F at the asymmetric 52.2° grain boundary (3 -4 0)/(2 -11 10) (Σ75) in bcc W, lowest arrangement found, 2.66 solute atoms per nm²; RPBE (remark: not checked against measurements; the solute changed the boundary's structure); per-solute average segregation energy vs. the ground-state site in bulk W, negative if bound -4.02 eV
reaction Ir(EtCp)(cod)* → Ir(cod)* + (EtCp)* on Si-terminated IrSi(011) (axes b < a < c), cod: 1,5-cyclooctadiene; optB88-vdW//rev-vdW-DF2 (remark: the same calculation in rev-vdW-DF2 missed its lab check; the barrier may be far too high, as the path may not begin at the reactant's lowest pose; DFT didn't follow the whole path); ETS − EIS, with the adsorbed reactant as initial state 1.07 eV; transition-state energy referenced to the vapor-phase reactant -0.43 eV
InP (indium phosphide), Ir incorporated on the In sublattice (Ir_In); DD-RSH-CAM; d_min(Ir–P), q = +2 2.27 Å; iridium displacement from the lattice site in the +2 charge state 0.05 Å; d_min(Ir–P), q = +1 2.29 Å; iridium displacement from the lattice site in the +1 charge state 0.03 Å; d_min(Ir–P), q = 0 2.28 Å; iridium displacement from the lattice site in the 0 charge state 0.19 Å
Ni (space group Fm-3m), Au on Ni's site at the 1/2⟨110⟩ edge dislocation, Burgers vector 1/2⟨110⟩, line along ⟨112⟩, glide plane (111), one defect per 8.7 Å of line; r2SCAN on RPBE geometries (remark: this method missed its lab check); segregation energy to the dislocation, sign chosen so that positive means attraction 0.59 eV
EtOH adsorbed on Si0.5Ge0.5(100)-(2×1), with one Cl on each dimer atom, coverage 0.82 per nm², intact; r2SCAN+rVV10 (remark: one random arrangement of the alloy); deformation energy of the surface 0.19 eV; molecular deformation energy on adsorption 0.01 eV; interaction energy between the distorted adsorbate and distorted surface -0.58 eV; ΔEc,nl on adsorption (nonlocal dispersion term) -0.25 eV
the gas-phase dissociation SnH2I2 → SnHI2 + H; r2SCAN-D4//ωB97X-D3(BJ) (remark: not checked against measurements); 0 K bond dissociation energy 2.74 eV
pseudomorphic V film on Au(111), 1 monolayer; r2SCAN+rVV10; electron work function 4.63 eV; d_min(first layer–Au_sub) 2.74 Å; QTAIM (Bader) charge per atom of the first layer 0.46 e; abs(μ_spin) per atom (Hirshfeld, top layer) 2.87 μB; d-band center of the top layer relative to the Fermi level 0.67 eV
a-InGaZnO4 model prepared by cooling at 270 K/ps, O atom (bonded to 2 In, 1 Ga and 1 Zn; 3.05 Å from the defect) at interstitial H (charge -1; as H on metal; nearest metals Zn at 1.6 Å, In at 1.9 Å, Zn at 2.9 Å, In at 3.1 Å and Ga at 3.2 Å); HSE06 on r2SCAN geometries (remark: such values missed their lab check; a learned potential made the glass; usually not the lowest form at this charge; the sign means little, as η is near 1); C_Q(¹⁷O) 3.24 MHz
O vacancy near the interface of orthorhombic Hf0.5Zr0.5O2(100) on amorphous SiO2, 0.7 Å into the orthorhombic Hf0.5Zr0.5O2 from interface 1, total charge +2, reaction: H in the O vacancy + H on a nearby anion → the vacancy + H2; r2SCAN + transition-state theory with a kT/h prefactor (remark: one path at one site in one model; not checked against measurements); log₁₀ of the forward reaction rate (s⁻¹) including zero-point energy at 125 °C 1.2; log₁₀ of the forward reaction rate (s⁻¹) including zero-point energy at 400 °C 6.2; zero-point-corrected log10 of the reverse reaction rate in s⁻¹ at 125 °C 10.5; zero-point-corrected log10 of the reverse reaction rate in s⁻¹ at 400 °C 11.7
4H-silicon carbide, F-P pair (F_C–P_Si), 4H polytype, charge 0, on the Si site with 4 C at 1.89 to 1.90 Å and the C site with 4 Si at 1.89 Å, atom: P with 3 C at 1.85 to 1.88 Å, part of the defect; HSE06 ΔSCF on r2SCAN geometries (remark: such values missed their lab check, which had only other elements); ΔEB(P 2p) relative to P_Si (q = +1) -2.57 eV
hexagonal GaN (gallium nitride) (space group P63mc), As_N at the PSF on the (11-20) plane, with a shift of 1/2[1-101], charge 0; PBEsol on r2SCAN geometries (remark: not checked against measurements); segregation energy at the site closest to the fault plane (negative = bound) -0.423 eV
w-AlN(0001) capacitor (Ag(110) electrodes, shorted, V = 0), 8 cation planes thick, fcc Ag strained to fit the film, abrupt single-domain model; r2SCAN+rVV10 (remark: the same calculation in HSE06 missed its lab check; the electrode is strained by up to 7.0%; an electrode reconstructed); electron SBH at the interface on the tail side of the polarization vector 3.97 eV; conduction-band offset from the electrode Fermi level (P toward the interface) 2.55 eV; hole Schottky barrier height with polarization pointing away from the interface 0.92 eV; φBp at the interface where P points from the film into the electrode 2.34 eV
hexagonal PtSrSb (space group P-6m2), r2SCAN structure; LAK + Boltzmann transport with a constant relaxation time (remark: the same calculation in r2SCAN missed its lab check on Hall coefficients for a constant mean free path; without dispersion, so weakly bound layers or chains may lie too far apart; so anisotropic that a polycrystal's value can lie far from the mean); low-field ordinary Hall constant at 295 K for a field applied along the a direction (positive if hole-like) 2.14 ×10⁻¹⁰ m³/C; ordinary weak-field Hall coefficient at 295 K with the field along the c axis (negative for electron-like carriers) 6.61 ×10⁻¹⁰ m³/C; low-field ordinary Hall constant at 295 K, averaged over field directions (positive if hole-like) 3.63 ×10⁻¹⁰ m³/C
chlorine interstitial (Cl_i) in a-In-Ga-Zn-O with In:Ga:Zn = 1:1:4, Fermi level at the conduction band minimum, against ½Cl2; r²SCAN (remark: a learned potential made the glass; not checked against measurements); site-to-site variation (standard deviation) of ΔHf for the defect with charge -1 0.29 eV
gas-phase reaction RuCp2 + SiF(OSiH3)3 → RuCpF + Si(OSiH3)3(cyclo[CHCHCHCHCH]), second reactant: a molecular model of a fluoride; surface modeled: silica; ωB97M-V//ωB97X-D3(BJ); Eckart-barrier tunneling enhancement factor at the highest saddle point at 100 °C 1; Eckart-barrier tunneling enhancement factor at the highest saddle point at 200 °C 1; Eckart-barrier tunneling enhancement factor at the highest saddle point at 300 °C 1; Eckart-barrier tunneling enhancement factor at the highest saddle point at 400 °C 1
single Cr atom on freestanding 1T-ZrS2 monolayer with one S vacancy in the top S layer, where it lands from above, in a periodic sheet of 47 atoms; r2SCAN+rVV10; ε_HOMO relative to E_vac on the atom's side -5.07 eV; absolute LUMO level on the vacuum scale, atom side -4.81 eV
amorphous multicomponent oxide with In, Ga and Zn cations in a mole ratio of 4:2:3, Zn atom (neighbours O at 1.89, 1.96, 1.99 and 2.03 Å; nearest metal Zn at 2.94 Å), defect-free, quenched sample 6; r2SCAN ΔSCF (remark: not checked against measurements; a learned potential made the glass); Zn 2p binding energy relative to the average for zinc in the defect-free film -0.29 eV
CH2C + O → CHC + OH reaction with all species adsorbed on Co(0001); rev-vdW-DF2 (remark: this method missed its lab check); Ea relative to separately adsorbed reactants 1.37 eV
the aqueous reaction SiF3(CH3) + H2O2 → SiF3(OCH3) + H2O, undissociated molecules at 1 mol/L in pure water, no explicit solvent; r2SCAN-D4/SMD//B3LYP-D4 (remark: checked against only a few measurements); Gibbs free energy of reaction at 25 °C -303.6 kJ mol⁻¹
reaction Rh(MeCp)* + H* → Rh* + MeCpH* on Rh(111), MeCpH: 1-methylcyclopentadiene; harmonic transition-state theory on r2SCAN+rVV10//rev-vdW-DF2 (remark: the same calculation in rev-vdW-DF2 missed its lab check on barriers; the saddle is only one stage's, and another may be higher; DFT didn't follow the whole path; the slab's lower magnetic state isn't used); log10 of the forward rate constant in site⁻¹ s⁻¹ at 200 °C and unit coverages -0.2; log10 of the forward rate constant in site⁻¹ s⁻¹ at 300 °C and unit coverages 1.9; log10 of the forward rate constant in site⁻¹ s⁻¹ at 400 °C and unit coverages 3.3; log10 of the reverse reaction rate per site in s⁻¹ at unit coverages and 300 °C 10.2
monoclinic gallium oxide, interstitial Ca (Ca_i) diffusion, path: the lowest for long-range travel along one line, charge +2; HSE06 (remark: not checked against measurements); diffusion barrier 0.85 eV
Mo(NH)F* → Mo(HF)N* on the Mo/N-terminated β-Mo2N(001) surface; rev-vdW-DF2 (remark: the barrier may be far too high, as the path may not begin at the reactant's lowest pose); N–H distance in the transition state, breaking bond 1.38 Å; F-H bond length in the transition state (forming bond) 1.13 Å; magnitude of the imaginary vibrational wavenumber at the saddle point, slab kept rigid 865 cm⁻¹; transition-state net Bader charge of the adsorbate -0.52 e; ZPVE correction to the forward barrier height -0.13 eV
reaction RhCp(CO)* → Rh(CO)* + (Cp)* on Si-terminated MnP-type RhSi(011) (axes b < a < c); harmonic transition-state theory on rev-vdW-DF2 (remark: this method missed its lab check on barriers; a much lower path may exist; DFT didn't follow the whole path); log10(kf/s⁻¹) at 200 °C -0.7; log10(kf/s⁻¹) at 300 °C 1.4; log10(kf/s⁻¹) at 400 °C 2.9; log10 of the reverse reaction rate per site in s⁻¹ at unit coverages and 300 °C 3.5
Y-doped wurtzite Al0.67Sc0.33N with Y on 8.33% of cation sites, (0001) film at +3% biaxial strain, one quasi-random Al28Sc16Y4N48 cell, single domain; r²SCAN (remark: not checked against measurements); e31 -0.69 C/m2; e15 -0.08 C/m2; e31,f -4.00 C/m2
Si–O bond-breaking reaction in aqueous OH⁻ etching of strained SiO2, modeled at Si(OH)2-O in the ring cluster Si(OH)2O(SiH2O), 3 further explicit waters, etchant at 1 mol/L, associative path; r2SCAN-D4/SMD//B3LYP-D4 (remark: this method missed its lab check); ΔG of the reactant complex vs. separated reactants (25 °C) -35.5 kJ mol⁻¹; relative free energy ΔG of the adduct IM1 at 25 °C (separated reactants taken as zero) 1.1 kJ mol⁻¹; Gibbs energy ΔG of transition state 2 (transfer of hydrogen) relative to the infinitely separated reactants at 25 °C -0.4 kJ mol⁻¹; Gibbs energy ΔG of the 2nd intermediate (addition complex) relative to the infinitely separated reactants at 25 °C -0.8 kJ mol⁻¹; ΔG(INT3, adduct) vs. separated reactants at 25 °C -53.8 kJ mol⁻¹; ΔG(TS4) vs. separated reactants (Si–O cleavage, 25 °C) -51.9 kJ mol⁻¹
reaction TiCpCl3* → Ti(cyclo[CCHCHCHCH])Cl3* + H* on Si-terminated C54-TiSi2(111) precovered with 7.3 CH3 per nm², 1.36 nm² cell; RPBE//rev-vdW-DF2 (remark: the surface itself rearranges; the layer rearranges into a lower form than its reference; counts from the reactant's rearranged layer; the top may be too high, as its layer is in a higher form than the reactant's; may include a further rebuilding of the surface; the reactant is unbound in this method, so this means little); ETS − EIS, with the adsorbed reactant as initial state 3.66 eV
Sb in place of one N atom 4.3 Å below the TiN(100) surface; RPBE on rescaled rev-vdW-DF2 geometries (remark: the same calculation in rev-vdW-DF2 missed its lab check on pure metals; run without spin, though it may be magnetic); substitution energy (Sb taken from gaseous SbH3 minus 3/2 H2, N returned to gaseous NH3 minus 3/2 H2) 8.59 eV
Cl-covered Si(111), reaction SiH4(g) + Cl* → H* + SiH3Cl(g) (exchange with a surface group; the two bonds swap partners) at a surface Si atom, 1.15 nm² cell; transition-state theory on HSE06-D3(BJ)//r2SCAN+rVV10 with a ωB97M-V cluster correction (remark: not checked against measurements); common logarithm of the barrier-crossing frequency per free site, in s⁻¹, from the gas at 1 Torr and 400 °C -13.7; common logarithm of the barrier-crossing frequency per free site, in s⁻¹, from the gas at 1 Torr and 600 °C -10.0; common logarithm of the barrier-crossing frequency per free site, in s⁻¹, from the gas at 1 Torr and 800 °C -7.6; common logarithm of the barrier-crossing frequency per free site, in s⁻¹, from the gas at 1 Torr and 1000 °C -5.9
tetragonal PdHf2Sb3 (space group P-4m2), r2SCAN structure; r2SCAN + spin-orbit coupling; G/A (ballistic) across (001) 0.166 ×10¹⁵ S/m²; G/A (ballistic) across (100) 0.436 ×10¹⁵ S/m²; G/A (ballistic) across (110) 0.386 ×10¹⁵ S/m²; G/A (ballistic) across (101) 0.408 ×10¹⁵ S/m²; G/A (ballistic) across (111) 0.375 ×10¹⁵ S/m²
aqueous reaction of the OH⁻ ion with Zr(OH)3-NHZr(OH)3 (a model cluster for the oxidised surface of zirconium nitride) that breaks the Zr–N bond, 3 further explicit waters, etchant at 1 mol/L, hydrolysis; ωB97M-V/SMD//B3LYP-D4 (remark: this method missed its lab check; rough, as its top isn't a saddle; the metal has fewer neighbors than in many solids, so may react far more easily than its film; the metal may hold too few waters; ωB97M-V's barriers on metals are below measured ones; forms with a further bridge, which can be much lower, were left out); ΔG‡ at 25 °C (maximum rise in G from the reactants or any prior minimum) 44.8 kJ mol⁻¹; log10 of the reaction rate per bond in 1/s from the Eyring equation at 25 °C with 1 M etchant 5.0
SnSe2 on HfSe2 (antiparallel heterobilayer, AbC BaC stacking), sites lettered from the bottom, anions in capitals, strained to a common lattice; rev-vdW-DF2 (remark: not checked against measurements; sensitive to the choice of valence shells); energy difference relative to the AbC AcB stacking configuration 11.26 meV per unit cell; interlayer separation measured between the facing planes of atoms 3.118 Å
La-doped wurtzite AlN with La on 8.33% of cation sites, (0001) film at -3% biaxial strain, one quasi-random Al44La4N48 cell; r2SCAN+rVV10 (remark: not checked against measurements); a-axis lattice constant 3.084 Å; lattice constant c 5.171 Å